Calculated properties

YbCu4Ga8 [I4/mmm] | r2SCAN | ρλ along the worst axis 15.1 ×10⁻¹⁶ Ω m²
Sc4MgNi [F-43m] | r2SCAN | μ0M 0.13 T | Fermi-level spin polarization 6 %
Y3Ni3Ga [Cmcm] | r2SCAN | reflectivity (450 nm) 53 % | reflectivity (550 nm) 54 % | reflectivity (633 nm) 55 % | reflectivity (650 nm) 56 %
Zr4CN [I41md] | r2SCAN | 11 component of the elastic stiffness tensor in Voigt notation 320 GPa | 12 component of the elastic stiffness tensor in Voigt notation 89.8 GPa | 13 component of the elastic stiffness tensor in Voigt notation 97.1 GPa | 33 component of the elastic stiffness tensor in Voigt notation 337 GPa | 44 component of the elastic stiffness tensor in Voigt notation 108 GPa | 66 component of the elastic stiffness tensor in Voigt notation 50.5 GPa
triclinic yttrium iridium iodide Y₆IrI₁₀ [#2] | r²SCAN+rVV10 | modulus of rigidity 14.3 GPa | Young's modulus of elasticity 35.1 GPa | transverse contraction ratio 0.23 | D_calc 5.29 g/cm3 | bulk modulus B 21.1 GPa | A^U 0.40
hexagonal HfZnIn intermetallic [#187] | r2SCAN | average Bader volume of Hf 17.2 Å³ | average Bader volume of Zn 17.5 Å³ | average Bader volume of In 22.4 Å³
tetragonal Pd₉Si₂Sb [#123] | r2SCAN | principal EFG component Vzz at the Si site -0.31 ×10²¹ V/m² | η of the EFG at Si 0.00 | principal EFG component Vzz at the Sb site 4.89 ×10²¹ V/m² | η of the EFG at Sb 0.00 | Sb NQCC (absolute value) 64.2 MHz | max. NQR freq. (Sb) 19.3 MHz
orthorhombic Y₂RhIrGa intermetallic [#44] | r2SCAN | modulus of rigidity 38.7 GPa | Young's modulus of elasticity 105 GPa | transverse contraction ratio 0.36 | D_calc 9.00 g/cm3 | bulk modulus B 121 GPa | A^U 1.4
CsAs2Se3 [Pnma] | HSE06 | calculated direct gap Eg^dir 2.22 eV | calculated band gap with SOC 2.05 eV
monoclinic lithium scandium protactinium telluride Li₂ScPaTe₄ [#10] | r²SCAN+rVV10 | shortest Li–Te bond length 2.93 angstrom | shortest Sc–Te bond length 2.97 angstrom | shortest Pa–Te bond length 3.08 angstrom
Ca2Pt4Zn3 [Cmce] | r2SCAN | DOS at the Fermi level (SOC included) 0.33 per eV per atom | cohesive energy including spin-orbit coupling 4.03 eV per atom
Gd3BiO7 [Cmcm] | r2SCAN | asymptotic Curie temperature -15 K
orthorhombic gold silicide Au₂Si [#33] | HSE06 | calculated energy band gap 0.00 eV
TaMoO4 [I41md] | r²SCAN+U | Mo local moment 0.56 μ_B
trigonal Rb₂ZrAs₂S₆ [#147] | r²SCAN+rVV10 | average Bader charge of Rb 0.83 e | average Bader charge of Zr 2.23 e | average Bader charge of As 0.84 e | average Bader charge of S -0.93 e
monoclinic calcium cobalt tungsten oxide Ca₂CoWO₆ [#12] | r²SCAN+U | bulk-to-shear modulus ratio 2.37 | longitudinal acoustic velocity 6.37 km/s | transverse sound velocity 3.31 km/s | average speed of sound 3.71 km/s | θD 485 K | minimum phonon thermal conductivity 1.4 W/(m K)